When the MoH(CO)2⁻ + CO⁺ ion-pair channel of gas-phase MoH(CO)3 under electron impact is calculated with PBE0-D3(BJ)//ωB97X-D3(BJ) (remark: not checked against measurements; a ground state's spin is unsure), the thermodynamic energy threshold E_thr at 0 K is 14.01 eV. When an O atom (neighbours Ga at 1.86 Å (which has 4 O), Zn at 1.94 Å (4 O), In at 2.21 Å (5 O); 2.61 Å from the defect) at an O vacancy (charge +2; the missing O was bonded to 2 In and 2 Zn; nearest metals Zn at 2.4 Å, In at 2.4 Å, In at 2.4 Å, Zn at 2.9 Å and Zn at 3.4 Å) in amorphous In-Ga-Zn oxide (In:Ga:Zn = 1:1:4) is calculated with DFT (r2SCAN) (remark: not checked against measurements; a learned potential made the glass; without the cell's charged background, about 0.2 eV higher per unit of positive charge; with the core hole its sign may differ), the initial-state O 1s core-level shift (CLS) from the mean O binding energy in the defect-free film is 0.64 eV and the initial-state oxygen 1s core-electron binding energy minus that of the same atom without the defect is 0.60 eV. We ran harmonic transition-state theory on RPBE//rev-vdW-DF2 on the IrSi(011) surface reaction cyclo[C(CH2CH3)(SiH2)CHCHCHCH]* → cyclo[C(CH2CH3)(SiH)CHCHCHCH]* + H* (silicon termination, unit cell with b < a < c) (remark: the saddle has no imaginary mode on a rigid slab) and found that its log10(k_1/s⁻¹), forward step, T = 200 °C is 12.6, its log10(k_1/s⁻¹), forward step, T = 300 °C is 12.6, its log10(k_1/s⁻¹), forward step, T = 400 °C is 12.7 and its lg(k_rev/s⁻¹) at 300 °C, site-normalised, unit coverages is 11.7. When a Zn atom (bonded to 4 O; 2.80 Å from the defect) at an O vacancy holding two H (charge +2; as one H on metal and a hydroxyl; the missing O was bonded to 2 In and 1 Ga; nearest metals Ga at 1.9 Å, In at 2.0 Å, In at 2.3 Å, Ga at 3.3 Å and Zn at 3.6 Å) in a-InGaZnO4 cooled at a rate of 3 × 10¹² K/s is calculated with HSE06 on r2SCAN geometries (remark: such values missed their lab check; a learned potential made the glass), the C_Q(⁶⁷Zn) is 26.0 MHz. We ran hybrid DFT (HSE06) on a •N=Si2 center near the interface of Si2N2O on Si(001) (0.9 Å into the amorphous Si2N2O from interface 1, total charge -1, reaction: N-H + H in a bond of the channel → bare N + H2) (remark: one path at one site in one model; the bonds that change differ from those named; not checked against measurements) and found that its E_a (forward) is 1.56 eV, its reverse energy barrier is 0.83 eV and its reaction energy, ΔE is 0.72 eV. We ran HSE06 at r2SCAN's lattice on the Ge_{Si}–Si_{i} pair in Si-I (charge +2, C2v symmetry, atom: the defect's Si, with 9 Si and 1 Ge as neighbours) and found that its highest local vibrational mode (LVM) frequency with only this atom allowed to move (64-site supercell, single-k-point sampling) is 240 1/cm. When the reaction MoH2Cp2* + H* → MoH2(Cp)* + CpH* on Si-terminated tetragonal MoSi2(112) is calculated with optB88-vdW//rev-vdW-DF2 (remark: this method puts whole depositions too far uphill), the reaction energy with each species adsorbed separately is -1.49 eV. When an N atom (bonded to H, N and C) of intact adsorbed benzotriazole on clean (111) surface of copper (surface coverage 1.14 nm⁻²) is calculated with RPBE ΔSCF on r2SCAN+rVV10 geometries (remark: its lab check passed, but had no case like this), the nitrogen 1s electron binding energy below the Fermi level after calibration against a single experimental peak is 400.96 eV. When the Si_{Zn}–V_{Zn} pair in wurtzite ZnO [P63mc] (most stable configuration of each charge state) is calculated with DD-r2SCAN (remark: not checked against measurements), the relaxation volume ΔV_rel of the +2 charge state, Fermi energy at the valence band edge is 4.0 Å^3, the trace of the relaxation volume tensor for q = +2, E_F at the CBM is 8.9 Å^3, the strain derivative of the defect formation energy, dE_f/dε, for biaxial tension in the (001) plane, q = +2, E_F at the VBM is -10 meV/%, the dE_f/dε for uniaxial stress ∥ [100] (ε > 0 in tension, q = +2, E_F = E_VBM, min. over orientations) is -12 meV/% and the formation energy change per unit tensile strain under [100] uniaxial stress, highest value over orientations, q = +2, E_F at the valence band maximum is 2 meV/%. We ran rev-vdW-DF2 on the elementary step HCO* → CH* + O* on O-covered Ir(111) with 7.8 preadsorbed O atoms per nm² (simulation cell of 1.03 nm² in the surface plane) (remark: this method missed its lab check on clean surfaces' barriers) and found that its intrinsic activation energy of the surface step, from the adsorbed reactant is 1.85 eV, its reverse barrier referenced to the products adsorbed separately is 0.99 eV and its transition-state destabilization relative to the clean surface, both energies referenced to the gas (positive = less stable) is 1.29 eV. When the gas-phase dissociative electron attachment e⁻ + ZnMe(NC4H8) → Zn(NC4H8)⁻ + CH3 (ligand: pyrrolidino) is calculated with B2GP-PLYP-D3(BJ)//ωB97X-D3(BJ) (remark: not checked against measurements), the thermodynamic energy threshold E_thr at 0 K is 1.79 eV. We ran a mean-field microkinetic model on rev-vdW-DF2 (worse than guessing on published processes) on TiSi2 thermal ALD with sequential Ti(CH3)Cl3 and Si2H6 pulses on Si-terminated C54-type TiSi2(111) (doses: 10 Pa for 2 s then 100 Pa for 10 s, with 5 s purges) (remark: this model missed its lab check; the model has no sink for the precursor's carbon, so any that stays limits growth; saturation is unsure, as dense layers rebuild the surface; no growth of TiSi2, with solid C favoured; that may be false, as this functional puts deposition too far uphill) and found that its net per-cycle Si growth at 100 °C is 0.00 atoms/nm², its net per-cycle Ti growth at 100 °C is 0.00 atoms/nm², its net per-cycle Si growth at 200 °C is 0.00 atoms/nm², its net per-cycle Ti growth at 200 °C is 0.00 atoms/nm², its net per-cycle Si growth at 400 °C is 0.00 atoms/nm² and its net per-cycle Ti growth at 400 °C is 0.00 atoms/nm². When the second intermediate state on the reaction path for Ga–Sb bond rupture by HCl in water-solvated GaCl2(H2O)-SbH2 (cluster model for GaSb) (3 further explicit waters, etchant at 1 mol/L, its parts already together, a path on which the metal first binds the new group; at this point: with the bond whole and a new group other than water on the metal) is calculated with ωB97M-V/SMD//B3LYP-D4, the Wiberg bond order (WBO) of the gallium–antimony bond to the leaving group is 0.79, the central Ga atomic charge (IAO) is 0.62 e and the leaving-antimony IAO charge is 0.75 e. We ran HSE06 on r2SCAN+rVV10 geometries on monoclinic Hf0.5Zr0.5O2, space group P21/c, doped with lanthanum (12.5% of cation sites) and containing 3.12% compensating oxygen vacancies (epitaxially strained to the (001) plane of the polar phase at +2% biaxial strain, in its own lowest-energy orientation, single Hf14Zr14La4O62 SQS) (remark: not checked against measurements) and found that its calculated VBM–CBM gap (counting any defect levels) is 5.17 eV. We ran DFT-PBEsol on Σ5 (210)[001] symmetric tilt grain boundary of Cu3Au-type Al3Sc with substitutional Mn on Sc sites (solute coverage 0.89 atoms/nm²) and found that its magnetic moment of the Mn solute is 2.75 μ_B. We ran ωB97M(2) with measured sublimation enthalpies on the reaction Rh(C2H4)2(acac)(g) + 5/2 H2(g) → Rh(s) + 2 C2H4(g) + 2 CO(g) + 3 CH4(g) (acac: acetylacetonate) (remark: the same calculation in ωB97M-V missed its lab check) and found that its enthalpy of reaction at 298 K is -0.80 eV. When the etch step (*O)2(*S)SiF + HF(g) + H2O(g) → (*O)2SiF2 + *SH + H2O(g) (HF breaking the Si-S back bond, with H2O as the proton's relay; S in place of one of the site's O neighbours) on low-cristobalite SiO2(101) carrying 4.9 single silanol (≡Si–OH) sites per nm² (periodic slab with a lateral area of 1.63 nm²) is calculated with HSE06-D3(BJ)//r2SCAN+rVV10 with a CCSD(T) cluster correction (remark: r2SCAN+rVV10 missed its lab check on barriers), the intrinsic activation barrier (referenced to the adsorbed reactants) is 1.27 eV, the TS energy relative to isolated reactants is 0.05 eV, the backward activation energy E_a,b (adsorbed products as reference) is 0.50 eV and the overall E_a (max. rise from any state to a later one, incl. desorption) is 1.27 eV. When the 4H polytype of SiC (P6₃mc) with tellurium substituted for 2.78% of its carbon atoms (1.3×10²¹ dopants per cm³) (periodic array of neutral dopants, site beside 4 Si (hexagonal), at the undoped r2SCAN lattice, site symmetry m, no spin-orbit coupling) is calculated with TASK on r2SCAN geometries (remark: not checked against measurements; another form is close in energy, and other methods may prefer it; the conduction band edge is ill-defined), the conduction band edge shift ΔE_c on doping (lowest split level) is -0.902 eV, the spectral weight carried by the lowest level arising from the conduction-band-edge splitting is 31 %, the doping-induced shift of the second-lowest level of the split conduction band edge is -0.055 eV, the unfolded spectral weight of the second-lowest component of the split conduction band minimum is 50 %, the doping-induced shift of the third-lowest CBM sublevel is 0.412 eV and the spectral weight of the third-lowest level into which the conduction band edge splits is 9 %. When missing N atom near the interface of an Al2O3 film on GaN(0001) (6.2 Å into the GaN from interface 2 (N-face (000-1) GaN against Al2O3), site bonded to 4 Ga) is calculated with hybrid DFT (HSE06) (remark: one site in one model; this method missed its lab check), the (+1/0) charge transition level above the VBM of amorphous Al2O3 is 4.51 eV, the CTL (+1/0) depth below the a-Al2O3 CBM is 0.93 eV, the Fermi level position above the GaN VBM where the stable charge state changes between 0 and -1 is 3.11 eV, the (0/-1) charge transition level below the CBM of GaN is 0.11 eV, the (0/-1) charge transition level above the VBM of amorphous Al2O3 is 4.60 eV and the CTL (0/-1) depth below the a-Al2O3 CBM is 0.84 eV. When initially bare β-Si3N4(10-10), after adsorbing 1.5 Cl per nm² (1.32 nm² cell) is calculated with r2SCAN+rVV10 (remark: a rebuilt layer, which a real surface needn't reach), the Q_Bader (mean) of added Cl bound to 1 Si is -0.78 e and the d(Cl-Si), mean for added Cl bonded to 1 Si is 2.035 Å. We ran PBEsol on HSE06 geometries on the point defect Co_{Ga} in beta-Ga2O3 [C2/m] (charge +1, spin 1/2, on the Ga site with 6 O at a mean 2.00 Å, about Cs symmetry, nucleus: Ga with 4 O at 1.83 to 1.91 Å, 3.4 Å from the atom with the most spin, mean of 2 alike) and found that its ⁶⁹Ga quadrupole coupling constant is 20.2 MHz and its N↑ − N↓ in the atom's Voronoi cell is 0.000 electrons. When a shorted capacitor of tetragonal (P4mm) PbTiO3 (001) between V(001) electrodes (17 cation planes thick, ending in PbO, bcc V strained to fit the film, abrupt single-domain model) is calculated with r2SCAN+rVV10 (remark: not checked against measurements; the electrode is strained by up to 7.9%; carriers spilled into the film in r2SCAN+rVV10, so barriers and fields reflect a pinned band edge, not the interface), the P_⊥(mid-film)/P_⊥(bulk) is 104 %. When the removal of one surface atom as MoOF4(g) on (110) face of Mo carrying half a monolayer of O adatoms in threefold hollows with 2×1 periodicity, following adsorptive uptake of 10.7 F per nm² (lateral cell area of 1.12 nm²) is calculated with r2SCAN+rVV10 (remark: not checked against measurements; a rebuilt layer, which a real surface needn't reach; an upper bound), the E_rem, lowest value among the sites found, any ligands sourced from the surface is 2.61 eV. When the aqueous conversion of [Cu(C10H12N2O8)]²⁻ (octahedral, doublet, ligand bound by 2 amine N and 4 carboxyl O) to [Cu(C10H12N2O8)(H2O)]²⁻ (octahedral, doublet, ligand bound by 2 amine N and 3 carboxyl O) (balanced by liquid water; ligand, in any protonation state: ethylenediaminetetraacetate) is calculated with ωB97M-V/SMD//B3LYP-D4 with 12 explicit outer waters and a learned potential's vibrations (remark: not checked against measurements; unsure by about 10 kJ/mol), the standard Gibbs free energy change at 25 °C is 13.0 kJ/mol. When C on Al's site next to a vacancy of Al in alpha-Al2O3 [R-3c] (charge +2, spin 2, about C1 symmetry, nucleus: O with 4 Al at 1.87 to 1.99 Å, 6.24 Å from the atom with the most spin) is calculated with hybrid DFT (HSE06) (remark: the ground state is unsure), the p-projected spin magnetization within the atom's PAW sphere is 0.117 electrons. We ran RPBE//rev-vdW-DF2 on the reaction AlH2(acac)* → AlH2* + acac* on Al-terminated RuAl(100) (acac: acetylacetonate) (remark: this method puts whole depositions too far uphill) and found that its reaction energy with each species adsorbed separately is 0.77 eV. We ran r2SCAN+rVV10 on the etch step CCl4(g) → CCl3 (near the surface, with no covalent bond to it) + Cl (on 1 Zr), where the CCl3 is held as a cation (CCl4 breaking its C-Cl bond) on uncovered monoclinic ZrO2 (-111) (lateral cell area of 1.33 nm²) and found that its Bader charge of the reacting Zr at the TS is 2.64 e, its Bader charge of the reacting O at the TS is -1.33 e, its Bader charge of the reacting C at the TS is 0.47 e and its Bader charge of the reacting Cl at the TS is -0.70 e. We ran r2SCAN+rVV10 on the etch step CHF3(g) → CHF2 (near the surface, with no covalent bond to it) + F (on 1 Ni) (CHF3 breaking its C-F bond) on clean NiO(100) (lateral cell area of 1.38 nm²) (remark: no Hubbard U) and found that its ZPE correction to the adsorption energy before reaction is 0.02 eV. When a Zn atom (neighbours O at 1.86, 1.92 and 1.95 Å; nearest metal Zn at 2.73 Å; 2.51 Å from the defect) at an O vacancy (charge +2; the missing O was bonded to 4 Zn; nearest metals Zn at 2.1 Å, Zn at 2.4 Å, Zn at 2.5 Å, Zn at 2.9 Å and Ga at 3.0 Å) in amorphous gallium zinc oxide with an atomic Ga:Zn ratio of 1:2 is calculated with LAK ΔSCF on r2SCAN geometries (remark: not checked against measurements; a learned potential made the glass; includes a lasting rearrangement of the glass; without the cell's charged background, about 0.2 eV higher per unit of positive charge), the ΔBE(Zn 2p) relative to the Zn mean in the defect-free film is 0.64 eV. When the C_{As}–O_{As} pair in zincblende AlAs [F-43m] (most stable configuration of each charge state) is calculated with hybrid DFT (HSE06) (remark: the pair may not be bound; not checked against measurements), the lowest principal value of the elastic dipole tensor for q = -2, E_F = E_VBM (positive = expansive) is -31.2 eV, the middle eigenvalue of the elastic dipole tensor, charge state -2, E_F at the valence band maximum (positive for lattice expansion) is -28.1 eV and the P_max(q = -2, E_F = E_VBM), largest eigenvalue of the elastic dipole tensor (positive = expansion) is -15.1 eV. We ran r2SCAN+rVV10 on a supported Au_6 cluster on bare ZrN(100) (most stable cluster geometry obtained, surface reaction not included) (remark: this method missed its lab check; a larger cell may hold a lower, longer shape) and found that its −E_form per atom of the adsorbed cluster, relative to isolated adatoms (positive = stable) is 0.09 eV, its E_form per atom (vs. bulk metal) is 0.21 eV, its binding energy per atom relative to free atoms (positive = bound) is 3.61 eV, its energy cost of dividing into two surface-bound clusters with 4 and 2 atoms is 0.06 eV and its energy cost of dividing into two surface-bound clusters with 3 and 3 atoms is 0.19 eV. When hydrogen interstitial defect in a-In-Ga-O, In/Ga = 3/1 (site-averaged) is calculated with hybrid DFT (HSE06) (remark: a learned potential made the glass; not checked against measurements; the RPA puts such levels lower in energy; some of its traps are shallow in r2SCAN, and may ionise in a larger cell), the (1+/1-) charge transition level below the CBM is -0.98 eV, the E_C − ε(+1/-1) after any downhill hop in each charge state is -0.98 eV and the E_c − E(+1/-1) (q = -1: hydride only) is -1.26 eV.